Crystal & Case & Theory & Remark & Slab energy in excess of the bulk crystal divided by the total area of both surfaces [J m⁻²] & E − E(bulk monoclinic P21/c) [meV per cation] \\
\hline
free-standing (111) slab of polar orthorhombic (Pca21) HfO2 with 6 cation layers & polar axis c, bare & r²SCAN on r²SCAN+rVV10 geometries & not checked against measurements; includes the effect of the field from its faces' net charge & 1.538 & 420.9 \\